Computed values

AlB2-type ScB2 (space group P6/mmm), Ga substituting for Sc, 5.56% Ga
functional: GGA-PBEsol
electronic density of states near the Fermi level (within about 0.4 eV): 0.279 states/eV per atom

ordered K₀.₆Na₀.₄I (space group Immm), Te_I defect (next to 4 K and 2 Na), 1-in-15 replacement
functional: HSE06
theoretical largest gap near EF: 2.419 eV
theoretical E_LUMO − E_HOMO: 1.349 eV
total spin moment per cell: 1 Bohr magnetons
maximum atom-resolved spin moment: 0.639 Bohr magnetons